Calculated properties

## Ti4Ta2Ge5 (space group Ibam)
DFT-r2SCAN results
net spin moment: 0.00 μ_B/atom